We ran r²SCAN on Ga2MnPd3 [#10] and found that its magnetic moment is 0.0 μB per atom.
When La2NiP [Cmcm] is calculated with r2SCAN+rVV10, the EFG V_zz (Ni) is 3.44 ×10²¹ V/m², the (V_xx − V_yy)/V_zz at the Ni site is 0.63, the Ni quadrupolar coupling magnitude is 13.5 MHz, the max. NQR freq. (Ni) is 7.16 MHz, the EFG V_zz (P) is 0.66 ×10²¹ V/m² and the (V_xx − V_yy)/V_zz at the P site is 0.25.
When CaCoF4 [#140] is calculated with r2SCAN+U, the d ln M/d ln V is 0.06 and the bulk modulus B is 70.6 GPa.
We ran r²SCAN on Np2PdRbS4 [#63] and found that its magnetic moment is 0.9 μB per atom.
When CoO4Sr2 [#14] is calculated with r2SCAN+U, the EFG V_zz (Co) is 3.79 ×10²¹ V/m², the (V_xx − V_yy)/V_zz at the Co site is 0.35, the Co quadrupolar coupling magnitude is 38.5 MHz and the max. NQR freq. (Co) is 8.14 MHz.
We ran r²SCAN on RhSn8Sr2 [#123] and found that its Fermi-level DOS projected onto Sr 4d orbitals (per eV per Sr atom) is 0.16, its Fermi-level DOS projected onto Rh 4d orbitals (per eV per Rh atom) is 0.23, its Fermi-level DOS projected onto Sn 5s orbitals (per eV per Sn atom) is 0.041 and its Fermi-level DOS projected onto Sn 5p orbitals (per eV per Sn atom) is 0.20.
We ran r²SCAN on Cu3Ni2Pt [#166] and found that its saturation magnetization is 0.20 T and its spin polarization P at the Fermi energy is -53 %.
We ran r²SCAN on Ba2ZnIn3 [Cm] and found that its minimum Zn–In interatomic distance is 2.91 angstrom and its minimum Ba–In interatomic distance is 3.49 angstrom.
We ran r²SCAN on F6IrTl [#148] and found that its volume is 16 Å3/atom.
When Ir-193 Moessbauer spectrometry of HfIrPtSc [#216] is calculated with r²SCAN, the Ir isomer shift relative to Ir metal is 1.78 mm/s and the nuclear quadrupole splitting of Ir is 0.00 mm/s.
We ran r2SCAN+rVV10 on C6H6BrNO2 [#14] and found that its average Bader charge of C is 0.46 e, its average Bader charge of H is 0.29 e, its average Bader charge of O is -1.22 e, its average Bader charge of N is -1.35 e and its average Bader charge of Br is -0.72 e.
When CaCoO3 [#15] is calculated with HSE, the calculated bandgap energy is 0.0 eV.
We ran r²SCAN on Ba2Gd2Si4O13 [C2/c] and found that its K_0 is 89 GPa.
When I4SrV [#12] is calculated with r2SCAN+U+rVV10, the effective electron mass in the b direction is 1.1 m0, the electron effective mass at 6° from the c axis is 4.5 m0 and the conduction-band effective mass 6° off the bc-plane normal is 25 m0.
We ran r²SCAN on La3Mg2Pd3In [Amm2] and found that its C44 is 24.4 GPa, its C55 is 30.1 GPa and its C66 is 33.0 GPa.
We ran HSE on Se4TeTi [#74] and found that its calculated E_g (direct) is 0.59 eV, its calculated E_g (with SOC) is 0.48 eV and its calculated E_g^dir (with SOC) is 0.57 eV.